Calculated properties

Q: What does HISS give for SrCuO6I (P312)?
A: The bulk modulus B0 is 108 GPa.

Q: What does GGA-PBEsol give for SrAl4 (I4/mmm)?
A: The bulk modulus B0 is 58 GPa.